{"compound": "diamond (carbon)", "system": "substitutional I, q = +2, spin S = 1/2", "method": "r2SCAN", "smallest eigenvalue of the on-site force-constant matrix of I [eV/Å²]": 41.7, "on-site force constant of I along the intermediate principal axis [eV/Å²]": 51.8, "on-site IFC of I (stiffest axis) [eV/Å²]": 52.5}